Computed values

With LDA, we obtain for ScNbP2Cl2 (P-6m2) a density of electronic states g(E) within roughly 0.2 eV on either side of the Fermi level of 0.586 states/eV per atom.

With PBE0@PBE, we obtain for CsCl-type CsI (Pm-3m) a computed minimum direct band gap of 5.460 eV. Experimentally, it has a band gap of 6.4 eV (B2 (CsCl type), at zero pressure).

Calculations on orthorhombic Cd2 Se1 Te4 Zn3 (#44) with PET-MAD-S 1.6 (machine-learned potential) (remark: without LO-TO splitting) yield a highest optical phonon frequency at Γ of 200 cm⁻¹.

With LDA, we obtain for tetragonal Si3 Sn1 (#115) (-1.5% (001) biaxial strain) an atomic volume of 22.4 Å3/atom.

With MACE-MPA-0 (machine-learned potential), we obtain for trigonal Ag3 Br1 I2 (#164) a G_VRH of 8.65 GPa, a Young's modulus E in the Hill approximation of 24.03 GPa, an elastic stiffness constant C11 of 48.35 GPa, an elastic stiffness constant C12 of 30.66 GPa, an elastic stiffness constant C13 of 29.74 GPa and an elastic stiffness constant C33 of 47.23 GPa.

Calculations on ZrSiC2 (R3m) with LDA (remark: doubtful: it includes the strain energy of another functional's geometry) yield an E_f of 0.05 eV per atom.

With PW91, we obtain for InGa2YN4 (P3m1) (remark: doubtful: it includes the strain energy of another functional's geometry) an E_f of -0.45 eV per atom.

With PBEsol, we obtain for rhombohedral In1 P2 Tl1 (#160) an E_f of 0.01 eV per atom.

With r2SCAN, we obtain for SnSi3CGe3 (Pmm2) (-3.6% biaxial strain in the (001) plane) a longest Sn bond length in the first coordination shell of 2.559 Å and an out-of-plane strain normal to (001) of 2.598 %.

Calculations on 4H-Ge (#194) (-3% (10-10) biaxial strain) with PBEsol (remark: doubtful: the k-mesh, or the interpolation on it, may be too coarse; without LO-TO splitting) yield a highest optical phonon frequency at Γ of 308 cm⁻¹. Experimentally, unstrained Ge (diamond, Fd-3m) has a highest zone-centre phonon of 300.7 cm⁻¹ (single crystal, 298 K, Raman scattering).

Calculations on monoclinic Ca3 Fe2 Mn1 O8 (#4) with PBE+U yield a largest local spin magnetic moment μ_spin of 4.240 μB.

Calculations on a 2D form of Mo1 Se6 Te2 W3 with HSE06@PBE (remark: doubtful) yield an electron affinity χ of 3.07 eV.

With RPBE, we obtain for Bi2Ru2O7 (Fd-3m) (-0.5% biaxial strain in the (001) plane) (remark: doubtful: the gap is so narrow that the bands may be crossed or inverted) a computed band gap of 0.03 eV.

Calculations on trigonal C2 K2 Pd1 (#164) with PET-OMAD-S (machine-learned potential) yield a G_VRH of 15.64 GPa, a Young's modulus E in the Hill approximation of 41.03 GPa, an elastic stiffness constant C11 of 36.94 GPa, an elastic stiffness constant C12 of 17.59 GPa, an elastic stiffness constant C13 of 10.60 GPa and an elastic stiffness constant C33 of 267.0 GPa.

Calculations on monoclinic Al3 As5 Ga3 Sb1 (#8) (+2% equibiaxial strain in (001), other strain components zero) with PBE+D3(BJ) yield a harmonic average of the effective mass of holes over crystal directions of 0.106 m0, a strain energy per atom of 9.508 meV/atom and an average in-plane stress (tensile positive) of 3.013 GPa.

With PBE, we obtain for orthorhombic Cd3 S1 Se1 Te1 (#44) a computed band gap of 0.55 eV.

Calculations on SnBi2Sb2Te7 (P-3m1) with r2SCAN (remark: doubtful: it includes the strain energy of another functional's geometry) yield an E_f of -0.19 eV per atom.

With LAK, we obtain for BaZrPb2O7 (Imma) an average electron effective mass of 0.30 m0.

Calculations on hexagonal Cu2 La1 (#191) (at p = 3 GPa) with WC yield a density of electronic states g(E) within roughly 0.2 eV on either side of the Fermi level of 0.605 states/eV per atom and a Fermi-surface average of vF of 5.305 10⁵ m/s.

Calculations on orthorhombic perovskite ScAlO₃ (-1.2% (001) biaxial strain) with revPBE yield a computed band gap of 4.60 eV.

Calculations on Ge3SSe2 (P-3m1) with PET-MAD-S 1.6 (machine-learned potential) yield a minimum optical phonon frequency ω_min at the Γ point (imaginary modes negative) of -121.3 cm⁻¹.

With MACE-MPA-0 (machine-learned potential), we obtain for AlB2Sb3 (P-6m2) (remark: doubtful: it includes the strain energy of another functional's geometry) an E_f of 0.48 eV per atom.

With PBE0@PBE, we obtain for orthorhombic La1 O9 Sb3 (#20) a computed band gap of 4.10 eV.

With Stillinger-Weber (force field), we obtain for wurtzite HgTe (using the CdTe cell parameters) a bulk modulus of 41 GPa. Experiment gives unstrained HgTe (zincblende, F-43m) a bulk modulus of 47.5 GPa (low-temperature limit).

Calculations on ilmenite TiFeO₃ (#148) (-1.2% (0001) biaxial strain) with PBE yield a unit cell dimension a of 5.023 Å, a c-axis lattice parameter of 14.26 Å, a crystal density of 4.851 g cm⁻³, a mean nearest-neighbor separation of 1.925 Å, a smallest first-neighbour distance of oxygen of 1.894 Å and a longest O bond length in the first coordination shell of 2.151 Å. When unstrained TiFeO3 (E2_2, R-3) is measured, a = 5.09, c = 14.06 Å. When unstrained TiFeO3 (ilmenite, R-3) is measured, the density is 4.7 g/cm³ (specific gravity).

With PBE, we obtain for Ag2Cu3InSn2 (Pm) (+1% uniaxial strain along [010]) an atomic volume of 18.8 Å3/atom.

Calculations on Ga3AlO6 (Cm) (-3.6% uniaxial strain along [010], other dimensions held) with PBE yield an average electron effective mass of 0.28 m0.

Calculations on monoclinic Ag1 Cu4 Pt1 (#6) with PBEsol yield an average of the 12 shortest interatomic distances from the Pt site of 2.651 Å.

With PBE+D3(BJ), we obtain for monoclinic As2 S3 (#12) (using the As₂Se₃ cell parameters) a mean nearest-neighbor separation of 2.394 Å and a mean first-shell distance at the S site of 2.622 Å.

Calculations on monoclinic Hf1 O4 Zr1 (#7) (-1% (001) biaxial strain) with PBE yield a computed band gap of 4.12 eV.

With PET-OMat-S (machine-learned potential), we obtain for C14 Laves phase NbFe₂ (+2.25% [0001]/[1-100] shear strain) a strain energy per atom of 1.259 meV/atom and a τ of 1.364 GPa.

With PBEsol, we obtain for Hf3TiS8 (I-42m) a computed minimum direct band gap of 0.623 eV.